Calculated properties

Formula & Space group & Functional & Result \\
\hline
Mg-Ir-Cu-Zn compound MgIrCuZn & Pmmm & r²SCAN & V$_{zz}$(Mg) 1.94 ×10²¹ V/m²; η of the EFG at Mg 0.15; absolute value of eQV_zz/h at the magnesium nucleus 9.33 MHz; highest-frequency Mg NQR line 2.79 MHz; V$_{zz}$(Cu) 6.20 ×10²¹ V/m²; η of the EFG at Cu 0.02 \\
Li$_4$PdIrO$_6$ (lithium palladium iridium oxide) & C2 & r²SCAN & hole effective mass along b 2.9 m_e; hole mass 16° off the bc-plane normal 3.3 m_e; m$_h$* (16° from c) 8.8 m_e \\
EuSi (europium silicide) & Cmcm & r²SCAN & interband contribution to ε$_2$ at 0.5 eV 22; interband contribution to ε$_2$ at 0.75 eV 17; interband contribution to ε$_2$ at 1 eV 13; interband contribution to ε$_2$ at 1.25 eV 11; interband contribution to ε$_2$ at 1.5 eV 8.4; interband contribution to ε$_2$ at 2 eV 9.8 \\
Rb$_3$YPu$_2$S$_6$ (rubidium yttrium plutonium sulfide) & C2/m & HSE06 & calculated band gap 2.6 eV \\
C$_{10}$H$_9$N$_3$OS & P$\bar{1}$ & r2SCAN+rVV10 & C–S nearest-neighbor distance 1.67 Å \\
LaCeZn$_2$As$_2$O$_2$ & P4mm & r²SCAN & density ρ 6.56 g/cm^3 \\
NiAuF6 & R-3 & r2SCAN+U & valence-band effective DOS at room temperature 2.1e+20 cm^-3; VB1–VB2 splitting in the spin channel of the VBM 0.74 eV; absolute VBM↑–VBM↓ separation 0.74 eV \\
AlPo & P63/mmc & r2SCAN+rVV10 & Al–Al nearest-neighbor distance 2.56 Å; Al–Po nearest-neighbor distance 2.77 Å \\
MgInAlF6 & P312 & r²SCAN & volume per atom 15 A^3/atom \\
Ta$_3$Al$_2$N (tantalum aluminum nitride) & P4$_1$32 & r²SCAN & Ta 5d projected DOS at the Fermi level (states/eV per Ta atom) 0.41; Al 3p projected DOS at the Fermi level (states/eV per Al atom) 0.075; N 2p projected DOS at the Fermi level (states/eV per N atom) 0.048 \\
La$_6$IrS$_5$ (lanthanum iridium sulfide) & C2/m & r2SCAN+rVV10 & Re(ε) at 633 nm -0.18; absorptive part ε$_2$ of the complex permittivity for 633 nm light 3.3 \\
Sc-Mn-Pd compound Sc$_3$MnPd$_2$ & Pmmm & r²SCAN & formation enthalpy -0.6 eV/atom \\